Calculations on orthorhombic Cu2HgS2Se2Si (space group Fmm2, no. 42) with PET-OMAD-S (machine-learned potential) yield a bulk modulus B of 72 GPa.
Calculations on hexagonal As2BTi6 (space group P-62m, no. 189) with MACE-MPA-0 (machine-learned potential) yield a shear modulus (VRH average) of 86.95 GPa, an isotropic Young's modulus in the Voigt–Reuss–Hill (VRH) scheme of 222.3 GPa, an elastic stiffness c11 of 280.1 GPa, an elastic stiffness c12 of 130.7 GPa, an elastic stiffness c13 of 110.0 GPa and an elastic stiffness c33 of 250.0 GPa.
With r²SCAN, we obtain for monoclinic Li2SbSe4Y (space group P2/m, no. 10) a harmonic mean of the directional hole effective masses of 0.300 m₀ and a largest normal-mode wavenumber at the simulation cell's Brillouin-zone center of 256.1 cm⁻¹.
With PET-OMat-S (machine-learned potential), we obtain for tetragonal ScSnZn2 (space group P4/mmm, no. 123) a bulk modulus B of 65 GPa.
Calculations on TaMoCN (space group Pmn21) with GGA-PBEsol yield a mean atomic volume of 10.3 Å³/atom.
With mBEEF, we obtain for Ta4CoCuAl4 (space group Amm2) a calculated band gap of 0.00 eV.
With HSE, we obtain for AgP2 (space group P21/c) a calculated band gap of 1.23 eV.
With HSE, we obtain for orthorhombic ordered InP0.2As0.4Sb0.4 (space group Imm2, no. 44) (+2.4% [100]/[001] shear strain) a calculated direct gap E_g,dir of 0.279 eV.
Calculations on tetragonal Al3As2Sb (space group I-4m2, no. 119) with GGA-PBEsol (remark: doubtful) yield a direction-averaged optical dielectric constant of 10.64, a direction-averaged lattice contribution to the thermal conductivity at 300 K of 32.62 W/(m·K), an in-plane (⊥ c) lattice thermal conductivity at 300 K of 36.92 W/(m·K), an isotopically pure lattice thermal conductivity κ_pure at 300 K, averaged over x, y and z of 33.01 W/(m·K) and a n_∞ (orientational average) of 3.262.
Calculations on tetragonal Cu8NiPt (space group P4/m, no. 83) ((001)-plane biaxial strain: +0.8%) with r²SCAN yield a mean atomic volume of 11.8 Å³/atom.
With GGA-PBEsol, we obtain for monoclinic OS5SrTa2 (space group Cm, no. 8) (-1% [001] uniaxial strain) (remark: doubtful) a direction-averaged optical dielectric constant of 8.668 and a n_∞ (orientational average) of 2.944.
Calculations on trigonal Pd2Sn3 (space group P-3m1, no. 164) with GGA-PBEsol yield a mean atomic volume of 21.0 Å³/atom.